Simulation summary

compound & space group & system & theory & remark & result \\
\hline
CsNaZn2AsP & P4mm & 1 + 1 superlattice & HSE06 hybrid DFT & - & theoretical E$_{gap}$ 1.00 eV \\
intermetallic PdAuIn$_{3}$ & #10 & (1,1) superlattice & PET-OMat-S (machine-learned potential) & - & bulk elastic modulus 69 GPa \\
SrY2Se2S2 & P2/m & 3 + 3 superlattice & WC & doubtful: it includes the strain energy of another functional's geometry & formation energy -2.16 eV atom⁻¹ \\
TaNb & R-3m & - & DFT-LDA & - & density of states within about 0.4 eV of the Fermi energy 0.957 states/eV per atom \\
As$_{2}$GaH$_{2}$InRb$_{2}$ & #156 & (3,3) superlattice & optB88-vdW & - & theoretical E$_{gap}$ 0.17 eV \\
SrNiCuAu & Pm & 1 + 1 superlattice & DFT (PBEsol) & - & formation energy -0.19 eV atom⁻¹ \\
intermetallic PtPdNiAl & #47 & - & HISS & - & V/N 13.7 Å3/atom \\
cobalt lithium gallium germanide Co$_{4}$LiGaGe$_{2}$ & #123 & (1,1) superlattice & PBEsol+DMFT & - & max. long-lived d moment (PM state) 0.194 Bohr magnetons; maximum equal-time d-shell moment 1.362 Bohr magnetons; mass enhancement m*/m 1.479 \\
BeAl2Te4 & I-4 & - & HSE06 hybrid DFT & - & V/N 28.9 Å3/atom \\
Ba$_{2}$CI$_{2}$NP & #8 & - & r2SCAN meta-GGA & - & median optical transition energy E$_{med}$ 6.500 eV \\
cesium barium antimonide CsBaSb & #194 & - & vdW-DF-C09 & - & hole effective mass m$_{h}$* harmonically averaged over directions 0.142 m₀; shear modulus (VRH average) 17.81 GPa; VRH Young's modulus 43.59 GPa; stiffness matrix element C11 52.47 GPa; stiffness matrix element C12 20.97 GPa; stiffness matrix element C13 11.34 GPa \\
Fe6RuIr & P-3m1 & 2 + 2 superlattice & DFT (PBEsol) & - & V/N 10.8 Å3/atom \\
intermetallic AgAu & #129 & (2,2) superlattice & r2SCAN meta-GGA & - & density of states within about 0.4 eV of the Fermi energy 0.259 states/eV per atom \\
AgH$_{4}$Li$_{3}$S$_{2}$Se$_{2}$ & #3 & (2,2) superlattice & r2SCAN meta-GGA & - & electron band mass 0.41 m₀ \\
SnPbTe2 & P4/mmm & 3 + 3 superlattice & HSE06 hybrid DFT & - & V/N 33.4 Å3/atom \\
intermetallic TmCd$_{3}$ & #221 & - & HSE06 hybrid DFT & - & theoretical E$_{gap}$ 0.00 eV \\
intermetallic ZrCd$_{6}$ & #225 & - & PET-MAD-S 1.6 (machine-learned potential) & - & shear modulus (VRH average) 15.54 GPa; VRH Young's modulus 42.29 GPa; stiffness matrix element C11 66.62 GPa; stiffness matrix element C12 42.88 GPa; stiffness matrix element C44 18.60 GPa; highest zone-center phonon frequency of the computed cell 172.2 cm⁻¹ \\
Ta3Ga & Cmcm & - & r2SCAN meta-GGA & - & crystal density 14.83 g cm⁻³; average nearest-neighbour interatomic distance 2.767 Å; a-axis lattice constant 6.205 Å; cell length b 9.498 Å; lattice parameter c 4.654 Å; Ga–neighbour distance averaged over the 12 closest atoms 2.909 Å \\
lanthanum americium iodide LaAmI$_{6}$ & #174 & (1,1) superlattice & r2SCAN meta-GGA & - & net spin moment 0.75 Bohr magnetons per atom \\
vanadium chromium nitride VCrN & #157 & (1,1) superlattice & r2SCAN+rVV10 & - & V/N 9.8 Å3/atom \\
tantalum iron phosphide Ta$_{4}$FeP & #124 & - & HSE06 hybrid DFT & doubtful: it includes the strain energy of another functional's geometry & formation energy -0.27 eV atom⁻¹ \\
intermetallic Hf$_{2}$CuPd & #99 & (1,1) superlattice & r2SCAN meta-GGA & - & V/N 17.4 Å3/atom \\
cubic vanadium carbide & - & - & HISS & - & density of states within about 0.4 eV of the Fermi energy 0.383 states/eV per atom \\
NbVCr4 & F-43m & 1 + 1 superlattice & DFT-LDA & - & density of states within about 0.4 eV of the Fermi energy 1.192 states/eV per atom \\